Calculated properties

| Formula | Space group | Case | Theory | Remark | Result |
|---|---|---|---|---|---|
| amorphous 1:4:1 indium-gallium-zinc oxide | - | O atom (bonded to 2 In and 1 Ga; to 2 In and 2 Ga without the defect; 3.78 Å from the defect) at interstitial H (charge -1; as H on metal; nearest metals In at 1.8 Å, In at 3.0 Å, Ga at 3.1 Å, Ga at 3.2 Å and Ga at 3.2 Å) | LAK on r²SCAN geometries | such values missed their lab check; a learned potential made the glass; usually not the lowest form at this charge; includes a lasting rearrangement of the glass; the sign means little, as η is near 1 | ¹⁷O C_Q -2.78 MHz |
| α-cristobalite SiO2(101) at a single-silanol coverage of 4.9 groups/nm² | - | etch step (*O)SiF3 + HBr(g) → *OH + SiBrF3(g) (HBr breaking the last Si-O back bond; once the site has reacted with 2 HF), computational cell spanning 1.63 nm² in the surface plane | HSE06-D3(BJ)//r²SCAN+rVV10 with a CCSD(T) cluster correction | not checked against measurements; a proton is already shared or passed in the adsorbed state | energy change on adsorption of the intact reactant (negative if bound) -0.19 eV |
| isolated Ta adatom on clean β-Si3N4(0001) | - | - | DFT-PBEsol | the same calculation in r2SCAN+rVV10 missed its lab check on metal adatoms; the surface is metastable, as it has a lower form | adatom adsorption energy, E_ads = E(slab+atom) − E(slab) − E(atom) -9.403 eV |
| α-Al2O3 | R-3c | F_{O}–Ca_{Al}, charge -1, spin 1/2, about C1 symmetry, nucleus: O with 4 Al at 1.86 to 2.02 Å, 2.02 Å from the atom with the most spin | DD-PBE0 on HSE06 geometries | this charge is never the stable one | isotropic ¹⁷O HFCC -60.3 MHz; anisotropic ¹⁷O hyperfine coupling constant b (A∥ = a + 2b) -4.93 MHz; ¹⁷O C_Q 2.37 MHz; Voronoi spin population of the atom 0.037 electrons |
| O-vacancy defect near the interface of an amorphous La2O3 film on amorphous HfO2 | - | z = 5.4 Å into a-HfO2 (z = 0 at interface 1), bonding neighbors: 3 Hf | HISS | one site in one model; the carrier is trapped on other atoms nearby; not converged with the cell's size; the same calculation in HSE06 missed its lab check | effective Hubbard correlation energy U of the defect at charge 0 0.98 eV |
| the reaction TiO* → Ti* + O* on N/Ti-terminated TiN(100) | - | - | r²SCAN+rVV10//rev-vdW-DF2 | this method puts whole depositions too far uphill | energy change of the surface reaction, each species adsorbed on its own 2.25 eV |
| OH-covered wurtzite ZnO(0001) with 5.6 bridging OH groups per nm² | - | reaction OH* + MeOH → OMe* + H2O (surface group's replacement), cell cross-section 1.08 nm² parallel to the surface | rev-vdW-DF2//r²SCAN+rVV10 | not checked against measurements; the polar slab has an unscreened field; the product isn't quite the equation's | reaction energy from separated reactants to separated products 0.07 eV; E_rxn with the gaseous product still adsorbed, relative to the separated reactants -1.17 eV; desorption energy of the gaseous product 1.24 eV |
| bulk LaCl3 | P63/m | etch reaction LaCl3(s) + 2 HCOOH(g) → LaCl(HCOO)2(g) + 2 HCl(g) | r²SCAN+rVV10 | - | net reaction energy per atom removed 3.14 eV |